First-principles data

r²SCAN+rVV10 gives La4Sr3Te8 in C2/m a calculated band gap E_g of 0.00 eV.
r2SCAN meta-GGA gives TlAl3B4O12 in R32 an E above hull of 0.0 meV atom⁻¹, a cohesive energy (E_coh) of 6.25 eV atom⁻¹, a theoretical density of 4.83 g/cm^3 and a formation energy with SOC of -2.655 eV atom⁻¹.
r²SCAN+rVV10 gives TaHSe2 in R3m a conduction-band effective mass of 0.62 m0.
HSE06 hybrid DFT gives ZnPbO2 in Pmn21 a calculated smallest direct gap of 3.54 eV, a calculated energy gap including spin-orbit interaction of 3.32 eV and a calculated direct band gap with SOC of 3.37 eV.
r2SCAN meta-GGA predicts that Y3IrAl3Ge2 in P-62m has a V_zz(Y) of 2.70 ×10²¹ V/m², a quadrupole asymmetry parameter for yttrium of 0.40, a V_zz(Al) of -3.15 ×10²¹ V/m², a quadrupole asymmetry parameter for aluminum of 0.40, an unsigned quadrupole coupling constant (QCC) of Al of 11.2 MHz and a highest-frequency Al NQR line of 3.25 MHz.
r2SCAN meta-GGA predicts that In4Ag6Sr in P-6 has an unscreened free-carrier plasma energy ħω_p of 5.51 eV, a minimum unscreened plasma energy over polarizations of 5.09 eV, an energy of the lowest-lying plasmon of 8.70 eV, a localised surface plasmon Q factor (−ε_1/ε_2) for 633 nm light of 1.5, a solar absorptance of an opaque sample of 24 % and a daylight transmittance of a 10 nm film of 36 %.
HSE06 hybrid DFT predicts that C16H24Mn3N22O10 in P-1 has a calculated smallest direct gap of 2.55 eV.
r2SCAN meta-GGA predicts that Ca2Pt4Al3 in Cmce has a plasma frequency ω_p of 3.70 eV, a v_F,rms of 5.28 ×10⁵ m/s, a product of resistivity and mean free path of 20.5 ×10⁻¹⁶ Ω m², a minimum unscreened plasma frequency of 3.55 eV, a highest plasma frequency ω_p in any direction of 3.84 eV and a product of resistivity and electron mean free path along the most favourable axis of 18.6 ×10⁻¹⁶ Ω m².
r²SCAN+rVV10 predicts that Sr6Ge2NS in P21/c has a Ge 4s PDOS per atom integrated over occupied states of 1.7, a barycentre of the filled part of the Ge 4s band referenced to the Fermi energy of -6.99 eV, a Ge 4p PDOS per atom integrated over occupied states of 4.1, a barycentre of the filled part of the Ge 4p band referenced to the Fermi energy of -0.58 eV, a N 2p PDOS per atom integrated over occupied states of 4.9 and a barycentre of the filled part of the N 2p band referenced to the Fermi energy of -1.23 eV.
r2SCAN meta-GGA gives Ba2YVO6 in Fm-3m a V/N of 14.1 Å³/atom.
r2SCAN meta-GGA gives hexagonal InSc3 a total magnetic moment per atom of 0.47 μB/atom. Experiment gives InSc3 (P63/mmc) a saturation moment per atom of 0.0413 μB.
HSE06 hybrid DFT predicts that YScO2(O2) in Cm has a calculated smallest direct gap of 5.62 eV and a calculated energy gap including spin-orbit interaction of 5.45 eV.
r²SCAN+rVV10 gives AuYBaSe2S in Cmcm a Ba 5p PDOS per atom integrated over occupied states of 6.0, a barycentre of the filled part of the Ba 5p band referenced to the valence band edge E_v of -12.96 eV, an Y 4d PDOS per atom integrated over occupied states of 1.9, an Au 5d PDOS per atom integrated over occupied states of 9.6, a barycentre of the filled part of the Au 5d band referenced to the valence band edge E_v of -3.91 eV and a Se 4p PDOS per atom integrated over occupied states of 4.9.
r2SCAN meta-GGA gives V6NiAs in Pm-3 a V magnetic moment of 0.35 μ_B and a Ni magnetic moment of 0.49 μ_B.
r2SCAN meta-GGA gives Mo4W3V4 in C2/m a V/N of 14.8 Å³/atom.
r2SCAN meta-GGA gives CuCaSb in P63/mmc a B/G ratio of 1.48, a longitudinal acoustic velocity of 4.55 km/s, a transverse wave speed c_T of 2.71 km/s, an average elastic wave velocity v_m of 3.00 km/s, a Debye temperature of 313 K and an amorphous limit of the lattice thermal conductivity of 0.68 W/m·K.